Crystal	Space group	Functional	Result
Ba2InSn6	P-3m1, No. 164	DFT-r2SCAN	formation energy -0.43 eV/atom
La2O2Te	I4/mmm, No. 139	DFT-r2SCAN	electron mass (in the ab plane) 1.5 m_e; electron mass (along c) 3.1 m_e
CuOsF7	Imma	DFT-r2SCAN	volume 15.1 Å³/atom
Y3PtSe2	Fddd, No. 70	DFT-r2SCAN	electrons per atom (filled shells, Y 4d) 2.0; band centre from the Fermi level (filled shells, Y 4d) -3.13 eV; electrons per atom (filled shells, Pt 5d) 9.0; band centre from the Fermi level (filled shells, Pt 5d) -3.77 eV; electrons per atom (filled shells, Se 4p) 4.7; band centre from the Fermi level (filled shells, Se 4p) -4.43 eV
Ti2RhCu	I4/mmm, No. 139	DFT-r2SCAN	states at the Fermi level 0.86 per eV per atom
K3Np2O5F2	Cmcm, No. 63	r2SCAN+U	mean Bader charge (K) 0.87 e; mean Bader charge (Np) 2.63 e; mean Bader charge (O) -1.24 e; mean Bader charge (F) -0.83 e
MgV3O8	C2/c, No. 15	r2SCAN+U	net magnetic moment 0.00 μB/atom
AgTi2Se4	P2/m	DFT-r2SCAN	log moment slope with log volume 0.90; hydrostatic bulk modulus 52.4 GPa
Nb3C	Pmmn, No. 59	DFT-r2SCAN	shear modulus 91.0 GPa; Young's modulus 238 GPa; Poisson ratio 0.31; density 7.89 g/cm³; hydrostatic bulk modulus 206 GPa; universal anisotropy index 0.12
Sr3Rh2O6	R-3c	DFT-r2SCAN	electrons per atom (filled shells, Rh 4d) 7.4; band centre from the valence band top (filled shells, Rh 4d) -2.57 eV; electrons per atom (filled shells, O 2p) 5.1; band centre from the valence band top (filled shells, O 2p) -3.76 eV
Rh2In9	P2_1/c, No. 14	DFT-r2SCAN	resistivity times mean free path along worst axis 37.5 ×10⁻¹⁶ Ω m²
Cu6OF11	P1	DFT-r2SCAN	volume 11.2 Å³/atom
LaZn2Si2	I4/mmm, No. 139	DFT-r2SCAN	mean Bader basin volume (La) 21.9 Å³; mean Bader basin volume (Zn) 15.1 Å³; mean Bader basin volume (Si) 20.5 Å³
CdFeTi(PO4)3	R3c, No. 161	r2SCAN+U	formation energy -2.47 eV/atom
K4NaCuO2Se	P4/mmm	r2SCAN+rVV10	mean Bader basin volume (K) 22.6 Å³; mean Bader basin volume (Na) 10.6 Å³; mean Bader basin volume (Cu) 28.6 Å³; mean Bader basin volume (O) 18.0 Å³; mean Bader basin volume (Se) 51.8 Å³
C14H14Cl2CoN4	P2_1, No. 4	r2SCAN+rVV10	nearest neighbours (C–H) 1.08 Å; nearest neighbours (C–N) 1.34 Å; nearest neighbours (C–C) 1.38 Å; nearest neighbours (Co–N) 1.98 Å; nearest neighbours (Co–Cl) 2.23 Å
Na4NiF6	R-3c, No. 167	r2SCAN+U	electron density of states mass 13 m_e; effective density of conduction states at 300 K 1.2e+21 per cm³; distance to the next conduction band of its spin 0.00 eV; distance to the conduction bottom of the other spin 0.10 eV; hole mass 6.4 m_e; hole density of states mass 8.0 m_e
C12H9BrN4O	P-1	r2SCAN+rVV10	distance to the next valence band 0.04 eV
MgRh6Al5	Immm, No. 71	DFT-r2SCAN	permittivity at 633 nm (ε1) 0.85; permittivity at 633 nm (ε2) 18
K2PbF6	P-3m1	DFT-r2SCAN	volume 15.9 Å³/atom
BaHfZnAs3	P2_1/m, No. 11	r2SCAN+rVV10	absorption of a small sphere in water (400 to 700 nm) 15 μm²/μm³; absorption of a small sphere in water (700 to 1350 nm) 7.0 μm²/μm³
KSb3O5	P21/c	r2SCAN with spin–orbit coupling	valence spin splitting 0.00 meV; valence spin splitting coefficient α 0.00 eV Å; conduction spin splitting 0.00 meV; conduction spin splitting coefficient α 0.00 eV Å
Fr4OsO4	I4/m, No. 87	DFT-HSE06	computed band gap 2.16 eV
K4SnSiS6	P1	r2SCAN+rVV10 shifted to the HSE06 gap	onset of direct absorption at 1 per μm 3.75 eV; computed onset above band gap 0.16 eV; onset of direct absorption at 10 per μm 4.35 eV; direct absorption at 589 nm 0.00 per μm; efficiency of an ideal solar cell 0.5 μm thick by direct absorption 0.4 %
NaGeAs3	P2_1/m, No. 11	r2SCAN+rVV10 shifted to the HSE06 gap	computed onset above band gap 0.14 eV; onset of direct absorption at 10 per μm 1.86 eV; direct absorption at 589 nm 15 per μm; efficiency of an ideal solar cell 0.5 μm thick by direct absorption 24.0 %
švenekite (CaH4As2O8)	-	DFT-r2SCAN	elastic constant (C44) 28.0 GPa; elastic constant (C55) 34.3 GPa; elastic constant (C66) 26.9 GPa; elastic constant (C14) 0.7 GPa; elastic constant (C15) -2.3 GPa; elastic constant (C16) 3.8 GPa
LiTl2RhBr6	P-3m1, No. 164	r2SCAN+rVV10	mean electron effective mass 1.10 m_e
Tb4IrIn	F-43m, No. 216	DFT-r2SCAN	states at the Fermi level per eV per atom of its element (Tb 5d) 0.65; states at the Fermi level per eV per atom of its element (Ir 5d) 0.18; states at the Fermi level per eV per atom of its element (In 5s) 0.013; states at the Fermi level per eV per atom of its element (In 5p) 0.38
Cu2AuAl	Pmmn, No. 59	DFT-r2SCAN	reflectance (450 nm) 39 %; reflectance (550 nm) 67 %; reflectance (633 nm) 80 %; reflectance (650 nm) 81 %
Na3TbEr2Te6	C2/m, No. 12	r2SCAN+rVV10 shifted to the HSE06 gap	refractive index at long wavelengths 2.61; electronic permittivity 6.82; refractive index at 589 nm 2.93; birefringence at long wavelengths 0.173; birefringence at 589 nm 0.308; onset of direct absorption at 1 per μm 2.92 eV
La4AuSe2S	P2/m, No. 10	r2SCAN+rVV10	states at Fermi level with spin-orbit coupling 0.80 per eV per atom
Ni8Sn	I4/mmm, No. 139	DFT-r2SCAN	magnetisation 0.47 T; spin polarisation at Fermi level -60 %